Computed values

GeSi2 (space group P-3m1), neutral Si vacancy (next to 1 Ge and 3 Si), 24-atom cell
functional: HSEsol
remark: doubtful: the step to a band edge, which was taken from another method's bands, may not hold here
calculated gap between the highest occupied and lowest unoccupied levels: 0.000 eV

TiSnS3Se (space group P3m1)
functional: optB88-vdW
calculated gap between the highest occupied and lowest unoccupied levels: 0.042 eV

triclinic Sb2SeTe2 (space group P1, no. 1)
functional: PBE+D3(BJ)
calculated gap between the highest occupied and lowest unoccupied levels: 0.122 eV

monoclinic GeSi5N8 (space group Pm, no. 6), substitutional Se on the N site (site 8 of 8), 1 in 16
functional: HSE06 hybrid DFT
calculated gap between the highest occupied and lowest unoccupied levels: 1.485 eV
net spin magnetisation per cell: 0.999 μB
maximum local spin moment: 0.095 μB

cubic Y2ZnSe4 (space group Fd-3m, no. 227), substitutional Zr on the Y site, 12.5% Zr
functional: DFT (PBEsol)
calculated gap between the highest occupied and lowest unoccupied levels: 0.000 eV

hexagonal Na2LiSbO4 (space group P-6m2, no. 187), neutral missing O atom (next to 1 Sb), under -1% of biaxial strain in the (0001) plane (on the ordered crystal's own axes), 32-atom cell
functional: HSE06 hybrid DFT
calculated gap between the highest occupied and lowest unoccupied levels: 0.800 eV

trigonal TlAlPAs (space group P3m1, no. 156)
functional: RPBE
calculated gap between the highest occupied and lowest unoccupied levels: 0.000 eV

HgS (space group P63mc), As substituting for S (site 1 of 2), under +0.75% of biaxial strain in the (0001) plane, 1 in 16
functional: DFT (PBEsol)
calculated gap between the highest occupied and lowest unoccupied levels: 0.000 eV

trigonal Si2GeSn (space group P3m1, no. 156), neutral Si antisite on the Ge site, 36-atom cell
functional: DFT (PBE)
calculated gap between the highest occupied and lowest unoccupied levels: 0.000 eV

trigonal Cu2InGaO4 (space group P-3m1, no. 164), substitutional Pb on the Ga site, 1 in 4
functional: DFT-LDA
calculated gap between the highest occupied and lowest unoccupied levels: 0.000 eV

half-Heusler YPtBi, neutral missing Pt atom, 24-atom cell
functional: r2SCAN meta-GGA
calculated gap between the highest occupied and lowest unoccupied levels: 0.000 eV

tetragonal YScPt2Bi2 (space group P-4m2, no. 115), substitutional Se on the Bi site (site 2 of 2), 1 in 8
functional: DFT (PBEsol)
calculated gap between the highest occupied and lowest unoccupied levels: 0.000 eV